Calculated properties

Within LC-ωPBE-D3(BJ)/SMD//B3LYP-D4, Sc–N bond cleavage in ScF₂(H₂O)-NHSc(OH)₂(H₂O) (a cluster model of ScN) by HF₂⁻ in aqueous solution (3 additional explicit water molecules, 1 M etchant, pathway in which the metal first binds the incoming group) (remark: this method missed its lab check; the change with temperature is unreliable; the metal has fewer neighbors than in many solids, so may react far more easily than its film; the metal may hold too few waters; ωB97M-V's barriers on metals are below measured ones; forms with a further bridge, which can be much lower, were left out) is found to have a log10 of the Eyring rate constant per bond (s⁻¹) at 80 °C and 1 M etchant of 6.2.
the fragmentation CH₂NH(a) → CH₂(a) + NH(a) on (210)-oriented HfSi with silicon termination (axis convention b < c < a) was studied in rev-vdW-DF2 (remark: this method missed its lab check), where its reaction barrier measured from the adsorbed reactant equals 1.24 eV and its apparent activation barrier, referenced to the gas-phase reactant equals -0.64 eV.
Within PBEsol, Y/P co-substituted Pca2₁ HfO₂ (Y on 6.25% of cation sites, P on 6.25% of cation sites) (0 GPa, Hf₂₈Y₂P₂O₆₄ quasirandom supercell, single configuration) is found to have an average low-frequency dielectric constant at constant strain of 27.8, a static dielectric constant along the long a axis at fixed strain of 21.4, a strain-clamped static dielectric constant ε_bb of 28.2 and an ε_cc(0) at fixed strain, c being the polar axis of 33.7.
Within transition-state theory on r2SCAN+rVV10, one Ar atom in amorphous InGaZnO4 (at one cell's bottleneck, centred 1.95 Å from the nearest atom of the undisturbed glass, closest contact Ar to O 2.51 Å) (remark: not checked against measurements; a learned potential made the glass; bonds of the glass change; the gas only turns or shifts at the saddle; the barrier is only a lower bound for its path; a lower path may be missing; the top is approximate, as no saddle converged; uncertain by an order of magnitude or more; a real film may be far more permeable) is found to have a log10(P in mol/m/s/Pa) for the given cell, dilute-gas regime, 25 °C of -76.8, a log10(P in mol/m/s/Pa) for the given cell, dilute-gas regime, 200 °C of -53.8 and a log10(P in mol/m/s/Pa) for the given cell, dilute-gas regime, 400 °C of -42.1.
The Ge-C pair (Ge(C)–Cᵢ) in cubic diamond (carbon) (charge -1, spin 1/2, about Cs symmetry, nucleus: C with 4 C at 1.44 to 1.60 Å, 2.26 Å from the atom with the most spin, mean of 2 alike) was studied in r2SCAN on HSE06 geometries (remark: in a test radical the isotropic part was over 25% off the all-electron value), where its carbon-13 contact hyperfine coupling equals 34.9 MHz and its b(¹³C) (where A∥ = a + 2b) equals 3.49 MHz.
Mn/Rh(111) (single adatom, 3% biaxial compression) was studied in r2SCAN+rVV10 (remark: this method missed its lab check on metal adatoms; the slab's magnetism may be an artefact), where its atomic adsorption energy with respect to the isolated atom (negative means binding) equals -3.654 eV.
Within harmonic transition-state theory on RPBE//rev-vdW-DF2, the reaction Si2H6* → SiH3SiH2* + H* on Si-terminated CoSi2(111) precovered with 5.4 SiCl per nm² (1.12 nm² cell) (remark: an adsorbed state may be short-lived) is found to have a log10(k_rev/s⁻¹) at 300 °C, per site at unit coverages of 3.2.
Within ωB97M-V/C-PCM//B3LYP-D4, the aqueous reaction HfF₃-OSi(OH)₃ + HF (Hf–O cleavage, Hf silicate cluster model) (3 additional explicit water molecules, 1 M etchant, pathway in which the metal first binds the incoming group) (remark: this method missed its lab check; the change with temperature is unreliable; the metal has fewer neighbors than in many solids, so may react far more easily than its film; the metal may hold too few waters; ωB97M-V's barriers on metals are below measured ones; forms with a further bridge, which can be much lower, were left out) is found to have a log10 of the Eyring rate constant per bond (s⁻¹) at 80 °C and 1 M etchant of 9.4.